DFT-HSE06 run on α-titanium, r2SCAN structure (remark: the lattice has imaginary phonons at 295 K in one or more functionals) finished: a-axis ρ₀λ figure of merit in the constant-mean-free-path approximation = 14.1 ×10⁻¹⁶ Ω m², resistivity–mean free path product for transport along c, constant-λ approximation = 12.0 ×10⁻¹⁶ Ω m², constant-mean-free-path ρλ (harmonic mean over the three principal axes) = 13.3 ×10⁻¹⁶ Ω m²
r2SCAN ΔSCF on r2SCAN+rVV10 geometries run on H:Si0.5Ge0.5(100)-(2×1) with both atoms of every dimer singly H-terminated, F atom (bonded to Si of the surface) of reacted XeF2 (split into Xe (with no bond to the surface), F (on Si) and F (on Ge)), coverage 0.82 per nm² (remark: its lab check passed, but had no case like this; one random arrangement of the alloy; other products may be lower) finished: F 1s binding energy (referenced to the vacuum level of the adsorbate-free surface, calibrated to one measured line) = 690.48 eV
r2SCAN ΔSCF on r2SCAN+rVV10 geometries run on bare Ru(0001), C atom (in C6H18N3Si; bonded to 3 H and N; C-N 1.45 Å) of reacted SiH(NMe2)3 (split into C6H18N3Si (on Ru) and H (on Ru)), coverage 0.99 per nm² (remark: its lab check passed, but had no case like this; other products may be lower; the hole is probably overscreened in this small cell) finished: C 1s binding energy (referenced to the Fermi level, calibrated to one measured line) = 285.53 eV
transition-state theory on HSE06-D3(BJ)//r2SCAN+rVV10 run on a-SiO2 (4.1 OH/nm²), reaction O-H* + Ru(EtCp)2 → O-Ru(EtCp)* + EtCpH (Ru(EtCp)2 = bis(ethylcyclopentadienyl)ruthenium) at a full inhibitor layer of butylphosphonic acid (bound by BuPO3H2 + OH* → PC4H10O3* + H2O; 3.4 per nm²), 1.45 nm² cell, gas at 10 Pa (remark: not checked against measurements; from a constrained structure, not a true saddle; one patch of a glass that a learned potential made; the slab has a lower form; with estimated vibrations) finished: log10 of the surface reaction rate constant relative to the adsorbed state, k in s⁻¹, T = 250 °C = -66.3
ωB97M(2)//PBE0-D3(BJ) run on gas-phase reaction AlMe2(OiPr) + H2O → AlMe2(OH) + iPrOH (remark: not checked against measurements; the saddle lies below the separated products; the reactants first form a complex; the barrier from the reactants' complex may be much higher) finished: one-step enthalpic barrier at 298 K, measured from the isolated reactants = -53.8 kJ/mol
r2SCAN+rVV10 run on 1-dimethylamino-2-propanol adsorbed on bare Cu(111), coverage 1.14 per nm², intact finished: substrate deformation energy E_def,sub = 0.14 eV, adsorbate distortion energy = 0.29 eV, interaction energy of the strained adsorbate and surface in the distortion/interaction analysis = -1.47 eV, non-local van der Waals contribution to the adsorption energy = -0.61 eV
PBE0-D4//rev-vdW-DF2 run on solid C6H16Cl2GeN2 (SMILES CN(C)CC[N+](C)(C)[Ge-]([Cl])[Cl]), molecular crystal, space group P21/c, 4 formula units per primitive cell (remark: the same calculation in rev-vdW-DF2 missed its lab check on differences between like compounds) finished: static sublimation energy without vibrational contributions = 109.1 kJ/mol, heat of sublimation at 298 K (approximated as static energy − 2RT) = 104.1 kJ/mol, D4 dispersion contribution to the static sublimation energy = 85.0 kJ/mol
DFT-r2SCAN run on α-aluminum(III) oxide [R-3c, rhombohedral], Sn_Al defect, charge -1 finished: O Bader charge (mean of 2 atoms, 4.2 Å from defect centre) = -1.67 e
ωB97M-V//ωB97X-D3(BJ) run on gas-phase formation of TiClF3 and BCl2F from TiF4 and BCl3 via ligand exchange (remark: not checked against measurements) finished: enthalpy change of the reaction at 298 K = -31.8 kJ/mol, reaction free energy ΔG at 100 °C and 1 bar = -39.4 kJ/mol, reaction free energy ΔG at 200 °C and 1 bar = -41.3 kJ/mol, reaction free energy ΔG at 300 °C and 1 bar = -43.2 kJ/mol, reaction free energy ΔG at 400 °C and 1 bar = -45.1 kJ/mol
B2GP-PLYP-D3(BJ)//ωB97X-D3(BJ) run on dissociative electron attachment to gas-phase CuHF yielding CuF⁻ + H (remark: not checked against measurements) finished: thermochemical threshold E_th(0 K) = 0.05 eV
DFT-HSE06 run on interstitial C near the interface of SiO2 on 4H-SiC(1-100), 0.1 Å into the amorphous SiO2 from interface 1, bonded to 1 C + 1 O + 1 Si at charge +2, bonded to 1 C + 3 Si at charge -2 (remark: one site in one model; this method missed its lab check) finished: isotropic hyperfine constant a_iso for C-13 on the atom carrying the most spin, charge state +1 = 108.8 MHz
LAK on r2SCAN geometries run on amorphous Ga2O3 (a-Ga2O3), Ga atom (bonded to 4 O; 2.79 Å from the defect) at an O vacancy holding two H (charge 0; as two H on metals; the missing O was bonded to 3 Ga; nearest metals Ga at 1.8 Å, Ga at 1.8 Å, Ga at 2.5 Å, Ga at 3.1 Å and Ga at 3.5 Å) (remark: such values missed their lab check; a learned potential made the glass) finished: ⁷¹Ga C_Q = -19.6 MHz